First-principles data

With DFT-r2SCAN, we obtain for InAs (F-43m) (in shear on (110) along [1-10], other stresses relaxed) a distance between the In-As neighbours that the load stretches most (at 0% shear strain) of 2.646 Å, a distance between the In-As neighbours that the load stretches most (at 1.4% shear strain) of 2.646 Å, a distance between the In-As neighbours that the load stretches most (at 3.5% shear strain) of 2.646 Å, a distance between the In-As neighbours that the load stretches most (at 7% shear strain) of 2.647 Å, a distance between the In-As neighbours that the load stretches most (at 10.5% shear strain) of 2.650 Å and a distance between the In-As neighbours that the load stretches most (at 14% shear strain) of 2.653 Å.